{"compound": "LiAlCo4Se8", "space_group": "F-43m", "system": "neutral Se vacancy (next to 1 Al and 3 Co), 28-atom simulation cell", "method": "PBEsol", "mean outward relaxation of the nearest neighbours around the defect [Å]": -0.053, "greatest distance moved by any host atom [Å]": 0.301}
{"compound": "sodium iron arsenide", "space_group": "P4/nmm", "system": "neutral Fe vacancy, 24-atom simulation cell", "method": "PBEsol", "remark": "doubtful", "mean outward relaxation of the nearest neighbours around the defect [Å]": -0.091, "greatest distance moved by any host atom [Å]": 0.131}
{"compound": "indium(II) telluride", "space_group": "P-6m2", "system": "neutral Te vacancy (site 1 of 2), 32-atom simulation cell", "method": "PBE+D3(BJ)", "mean outward relaxation of the nearest neighbours around the defect [Å]": -0.361, "greatest distance moved by any host atom [Å]": 0.367}
{"compound": "nickel tungsten oxide", "space_group": "P2/c", "system": "neutral antisite W on the Ni sublattice, 24-atom simulation cell", "method": "r2SCAN", "remark": "not the ground state", "mean outward relaxation of the nearest neighbours around the defect [Å]": -0.019, "greatest distance moved by any host atom [Å]": 0.069}
{"compound": "YSc2In2N5", "space_group": "Cm", "system": "neutral N vacancy (next to 1 In, 3 Sc and 2 Y), 30-atom cell", "method": "PBEsol", "mean outward relaxation of the nearest neighbours around the defect [Å]": 0.058, "greatest distance moved by any host atom [Å]": 0.181}
{"compound": "In4Sb3As", "space_group": "P-43m", "system": "neutral Sb vacancy, 32-atom cell", "method": "PBEsol", "mean outward relaxation of the nearest neighbours around the defect [Å]": -0.534, "greatest distance moved by any host atom [Å]": 0.582}
{"compound": "TiCo4Al", "space_group": "F-43m", "system": "neutral Al vacancy, 24-atom cell", "method": "r2SCAN", "mean outward relaxation of the nearest neighbours around the defect [Å]": -0.028, "greatest distance moved by any host atom [Å]": 0.126}
{"compound": "InGaAl4N6", "space_group": "P3m1", "system": "neutral N vacancy (site 2 of 6), 36-atom cell", "method": "PBE", "mean outward relaxation of the nearest neighbours around the defect [Å]": 0.058, "greatest distance moved by any host atom [Å]": 0.088}
{"compound": "Cd6TeS3Se2", "space_group": "Cm", "system": "neutral Se vacancy (site 1 of 2), 36-atom simulation cell", "method": "r2SCAN", "mean outward relaxation of the nearest neighbours around the defect [Å]": -0.316, "greatest distance moved by any host atom [Å]": 0.690}
{"compound": "VMoN2", "space_group": "P63/mmc", "system": "neutral Mo vacancy, 32-atom cell", "method": "LDA", "mean outward relaxation of the nearest neighbours around the defect [Å]": 0.040, "greatest distance moved by any host atom [Å]": 0.141}
{"compound": "ScZrGa2Ge2", "space_group": "Amm2", "system": "neutral Sc vacancy, 36-atom cell", "method": "r2SCAN", "mean outward relaxation of the nearest neighbours around the defect [Å]": -0.104, "greatest distance moved by any host atom [Å]": 0.167}
{"compound": "Ga3AlP2As2", "space_group": "R3m", "system": "neutral antisite As on the P sublattice (site 2 of 2), 32-atom simulation cell", "method": "PBEsol", "mean outward relaxation of the nearest neighbours around the defect [Å]": 0.056, "greatest distance moved by any host atom [Å]": 0.075}
{"compound": "Al3PAs2", "space_group": "P3m1", "system": "neutral antisite P on the Al sublattice (next to 1 As and 3 P), biaxial ε_∥ = +1.2% in (0001) ({111} in cubic indices), 24 atoms/cell", "method": "PBEsol", "mean outward relaxation of the nearest neighbours around the defect [Å]": -0.006, "greatest distance moved by any host atom [Å]": 0.084}
{"compound": "MgCdHgZnTe4", "space_group": "I-4", "system": "neutral antisite Zn on the Mg sublattice, 32-atom simulation cell", "method": "LDA", "mean outward relaxation of the nearest neighbours around the defect [Å]": -0.122, "greatest distance moved by any host atom [Å]": 0.123}
{"compound": "InAl2N2P", "space_group": "P3m1", "system": "neutral P vacancy, 24-atom simulation cell", "method": "r2SCAN", "mean outward relaxation of the nearest neighbours around the defect [Å]": -0.113, "greatest distance moved by any host atom [Å]": 0.200}
{"compound": "Hf4CN3", "space_group": "R-3m", "system": "neutral Hf vacancy (next to 6 N), 32-atom simulation cell", "method": "r2SCAN", "mean outward relaxation of the nearest neighbours around the defect [Å]": 0.105, "greatest distance moved by any host atom [Å]": 0.113}
{"compound": "Ba3TiMoO8", "space_group": "R3m", "system": "neutral Ba vacancy (6-fold site), 26-atom simulation cell", "method": "PBEsol", "mean outward relaxation of the nearest neighbours around the defect [Å]": 0.127, "greatest distance moved by any host atom [Å]": 0.153}
{"compound": "ordered Sn0.5Ge0.5O2", "space_group": "I-4m2", "system": "neutral O vacancy (next to 1 Ge and 2 Sn), 30-atom simulation cell", "method": "PBE", "mean outward relaxation of the nearest neighbours around the defect [Å]": -0.159, "greatest distance moved by any host atom [Å]": 0.396}
{"compound": "spinel CuAl5S8", "system": "neutral antisite S on the Al sublattice (6-fold site), 28-atom simulation cell", "method": "PBE", "mean outward relaxation of the nearest neighbours around the defect [Å]": 0.097, "greatest distance moved by any host atom [Å]": 0.159}
{"compound": "SrZrAs2", "space_group": "R-3m", "system": "neutral Sr vacancy, 28-atom simulation cell", "method": "PBEsol", "mean outward relaxation of the nearest neighbours around the defect [Å]": -0.042, "greatest distance moved by any host atom [Å]": 0.091}
{"compound": "NiTi2", "space_group": "Fm-3m", "system": "neutral Ti vacancy, 24-atom simulation cell", "method": "PBEsol", "mean outward relaxation of the nearest neighbours around the defect [Å]": 0.110, "greatest distance moved by any host atom [Å]": 0.189}
{"compound": "CoNiSi4", "space_group": "P-1", "system": "neutral antisite Ni on the Si sublattice (next to 1 Co and 3 Ni), 36-atom simulation cell", "method": "PBEsol", "mean outward relaxation of the nearest neighbours around the defect [Å]": 0.098, "greatest distance moved by any host atom [Å]": 0.111}
{"compound": "Ir2Zn11", "space_group": "I-43m", "system": "neutral Ir vacancy, 26-atom cell", "method": "PBEsol", "mean outward relaxation of the nearest neighbours around the defect [Å]": -0.060, "greatest distance moved by any host atom [Å]": 0.163}
{"compound": "TiTaWN3", "space_group": "P3m1", "system": "neutral Ti vacancy, 24-atom simulation cell", "method": "r2SCAN", "mean outward relaxation of the nearest neighbours around the defect [Å]": 0.065, "greatest distance moved by any host atom [Å]": 0.111}
{"compound": "diantimony tritelluride", "space_group": "R-3m", "system": "neutral Sb vacancy, 35-atom simulation cell", "method": "PBE+D3(BJ)", "mean outward relaxation of the nearest neighbours around the defect [Å]": -0.050, "greatest distance moved by any host atom [Å]": 0.147}
{"compound": "ordered Sc0.75Al0.25N", "space_group": "P4/mmm", "system": "neutral Sc vacancy (site 2 of 2), 32-atom simulation cell", "method": "PBEsol", "mean outward relaxation of the nearest neighbours around the defect [Å]": 0.123, "greatest distance moved by any host atom [Å]": 0.179}
{"compound": "ordered Ge1.5Si1.5N4", "space_group": "Cc", "system": "neutral Si vacancy (site 1 of 3), 28-atom simulation cell", "method": "PBE", "mean outward relaxation of the nearest neighbours around the defect [Å]": 0.156, "greatest distance moved by any host atom [Å]": 0.344}
{"compound": "HfTi2VO8", "space_group": "Pm", "system": "neutral O vacancy (site 8 of 8), 24-atom simulation cell", "method": "r2SCAN", "mean outward relaxation of the nearest neighbours around the defect [Å]": -0.039, "greatest distance moved by any host atom [Å]": 0.249}
{"compound": "CdZnAsCl", "space_group": "R3m", "system": "neutral antisite Cd on the Zn sublattice, 28-atom simulation cell", "method": "PBEsol", "mean outward relaxation of the nearest neighbours around the defect [Å]": 0.146, "greatest distance moved by any host atom [Å]": 0.148}
{"compound": "HfZrTiN3", "space_group": "P3m1", "system": "neutral Ti vacancy, 24-atom simulation cell", "method": "PBEsol", "mean outward relaxation of the nearest neighbours around the defect [Å]": 0.091, "greatest distance moved by any host atom [Å]": 0.092}
{"compound": "FePdSi4", "space_group": "R-3m", "system": "neutral antisite Pd on the Fe sublattice, 24-atom simulation cell", "method": "r2SCAN", "mean outward relaxation of the nearest neighbours around the defect [Å]": 0.137, "greatest distance moved by any host atom [Å]": 0.170}
{"compound": "SnSi5C6", "space_group": "P3m1", "system": "neutral C vacancy (site 5 of 6), 48-atom simulation cell", "method": "PBEsol", "mean outward relaxation of the nearest neighbours around the defect [Å]": 0.009, "greatest distance moved by any host atom [Å]": 0.140}